Ga2Ru2LaH in P4/mmm / PBEsol with the coupling to phonons / γ: 20.15 mJ/(mol K²)
CaGaCH in P4/nmm / DFT-r2SCAN / ρ: 3.89 g/cm3 / energy relative to the most stable decomposition products: 451 meV/atom / energy of cohesion: 3.74 eV per atom
K3MgF5 in P4/mmm / r²SCAN, of the electrons alone, at long wavelengths / refraction index: 1.396 / linear birefringence: 0.000
SrSnN2 in R-3m / DFT-r2SCAN / hole effective mass in the heaviest direction: 1.45 m₀ / vertical energy spacing from the valence band edge to the next band below: 0.63 eV / minimum interband spacing to the next-higher band over near-edge electron states: 2.42 eV / minimum energy spacing between the highest and second-highest valence bands near the band edge: 0.21 eV
ScLiAs2O7 in C2 / DFT-r2SCAN / enthalpy of formation: -2.13 eV per atom
CdHgCs2Cl6 in Fm-3m / r²SCAN+rVV10 / enthalpy of formation: -1.68 eV per atom
CsSb5Te8 in C2/m / r²SCAN+rVV10 / volume per atom: 36.0 A^3/atom
InCuMg in P63/mmc, wavelength: 250, thickness: 10 / DFT-PBEsol / b*: 1 / metric chroma (C*): 1 / solar absorptance of a flat surface: 22 % / luminous transmittance in daylight (10 nm film): 14 % / hyperbolic bandwidth: 0.00 eV / 250 nm reflectivity contrast between light polarizations: 2 points